Calculated properties

Within r²SCAN, Ce1 Mg1 (P4/mmm, tetragonal) is found to have a CIELAB lightness of 79, a CIELAB a* of 0.00, a b* of 2 and a C* (CIELAB color) of 2. Within r²SCAN, Ag2Au (Cmcm) is found to have a CIELAB lightness of 94, a CIELAB a* of -8, a b* of 23 and a C* (CIELAB color) of 25. Within r²SCAN, YFe8Al4 (I4/mmm) is found to have a CIELAB lightness of 82, a CIELAB a* of 1, a b* of 6 and a C* (CIELAB color) of 6. Co1 Ir7 (Fm$\bar{3}$m, cubic) was studied in r²SCAN, where its CIELAB lightness equals 88, its CIELAB a* equals 1, its b* equals 0.00 and its C* (CIELAB color) equals 1. Within r²SCAN, Ni4 Si3 Th2 Zn1 (P$\bar{4}$m2, tetragonal) is found to have a CIELAB lightness of 76, a CIELAB a* of 0.00, a b* of 1 and a C* (CIELAB color) of 1. Within r²SCAN, Hf4 Sc3 (P6$_{3}$/m, hexagonal) is found to have a CIELAB lightness of 78, a CIELAB a* of -1, a b* of -2 and a C* (CIELAB color) of 2. Co1 Ga1 Hf1 Ir1 (F$\bar{4}$3m, cubic) was studied in r²SCAN, where its CIELAB lightness equals 71, its CIELAB a* equals 0.00, its b* equals -5 and its C* (CIELAB color) equals 5. Within r²SCAN, Ag1 Ca1 Mg11 (C2/m, monoclinic) is found to have a CIELAB lightness of 93, a CIELAB a* of 0.00, a b* of 0.00 and a C* (CIELAB color) of 0.00. Within r2SCAN+U, Cr3 Na4 O8 Zn1 (R$\bar{3}$m, rhombohedral) is found to have a CIELAB lightness of 39, a CIELAB a* of -1, a b* of -6 and a C* (CIELAB color) of 6. C1 La3 Se2 (C2/c, monoclinic) was studied in r2SCAN+rVV10, where its CIELAB lightness equals 59, its CIELAB a* equals -1, its b* equals 4 and its C* (CIELAB color) equals 4. Within r²SCAN, Au1 In3 Ir2 Y3 (P$\bar{6}$2m, hexagonal) is found to have a CIELAB lightness of 77, a CIELAB a* of 0.00, a b* of 0.00 and a C* (CIELAB color) of 0.00. Al5 Ir2 Sr1 (Immm, orthorhombic) was studied in r²SCAN, where its CIELAB lightness equals 77, its CIELAB a* equals 8, its b* equals 8 and its C* (CIELAB color) equals 11. Ga1 Y3 Zn2 (P4/mmm, tetragonal) was studied in r²SCAN, where its CIELAB lightness equals 78, its CIELAB a* equals 0.00, its b* equals 0.00 and its C* (CIELAB color) equals 0.00. Within r²SCAN, Ba1 Ge1 In1 Pd2 (P4/nmm, tetragonal) is found to have a CIELAB lightness of 82, a CIELAB a* of -7, a b* of 23 and a C* (CIELAB color) of 23. Ir5 La1 P2 (Immm, orthorhombic) was studied in r²SCAN, where its CIELAB lightness equals 79, its CIELAB a* equals 1, its b* equals 6 and its C* (CIELAB color) equals 6. Within r²SCAN, B1 Pt2 Sr1 (P6$_{2}$22, hexagonal) is found to have a CIELAB lightness of 74, a CIELAB a* of 3, a b* of 1 and a C* (CIELAB color) of 3. Within r²SCAN, Ba2Ag6In (P-3m1) is found to have a CIELAB lightness of 85, a CIELAB a* of 0.00, a b* of 6 and a C* (CIELAB color) of 6. Within r²SCAN, Mo1 Nb6 Ta5 (Cmmm, orthorhombic) is found to have a CIELAB lightness of 77, a CIELAB a* of 1, a b* of -2 and a C* (CIELAB color) of 2. Within r²SCAN, Ag3 Au12 In1 (P$\bar{6}$m2, hexagonal) is found to have a CIELAB lightness of 89, a CIELAB a* of 4, a b* of 18 and a C* (CIELAB color) of 19. B6 Ti1 W4 (Cmmm, orthorhombic) was studied in r²SCAN, where its CIELAB lightness equals 81, its CIELAB a* equals 1, its b* equals 8 and its C* (CIELAB color) equals 8. Al3 Au6 Ca1 (P1, triclinic) was studied in r²SCAN, where its CIELAB lightness equals 86, its CIELAB a* equals 1, its b* equals 4 and its C* (CIELAB color) equals 4. Within r2SCAN+rVV10, Bi2 Pt1 Se2 Sn2 (C2/m, monoclinic) is found to have a CIELAB lightness of 79, a CIELAB a* of 0.00, a b* of -3 and a C* (CIELAB color) of 3. Th3P4-type U$_{3}$Sb$_{4}$ was studied in r2SCAN+rVV10, where its CIELAB lightness equals 75, its CIELAB a* equals 1, its b* equals 2 and its C* (CIELAB color) equals 2. Ca1 Ir4 Mg1 (F$\bar{4}$3m, cubic) was studied in r²SCAN, where its CIELAB lightness equals 86, its CIELAB a* equals 5, its b* equals -5 and its C* (CIELAB color) equals 8.